Simulation summary

OH-terminated amorphous SiO2 (4.1 OH nm⁻²), reaction [C2H3O2]* + WCl5 → Cl* + [C2H3O2]WCl4 at a full inhibitor layer of acetic acid (bound by AcOH + OH* → C2H3O2* + H2O; 3.4 per nm²), less one molecule per cell,, cell footprint 1.45 nm², gas pressure set to 10 Pa | transition-state theory on HSE06-D3(BJ)//r²SCAN+rVV10 (remark: not checked against measurements; an unconfirmed saddle; one patch of a glass that a learned potential made; the slab has a lower form; with estimated vibrations) | log10 of the forward rate constant from the adsorbed state (s⁻¹) at 400 °C -1.0
NH2/NH-terminated amorphous Si3N4 (4.3 NH2/nm², 4.3 NH/nm²), reaction N-H* + HfCpCl3 → N-Hf(C5H5)Cl2* + HCl (HfCpCl3 = trichloro(cyclopentadienyl)hafnium) at a full inhibitor layer of acetic acid (bound by AcOH + NH2* → C2H3O2* + NH3; 4.3 per nm²), cell footprint 1.16 nm², gas pressure set to 10 Pa | transition-state theory on ωB97M-V//r²SCAN+rVV10 (remark: not checked against measurements; its edge-sharing tetrahedra may be unusually reactive; one patch of a glass that a learned potential made; the slab has a lower form; with estimated vibrations) | log10 of the forward rate constant from the adsorbed state (s⁻¹) at 250 °C -5.1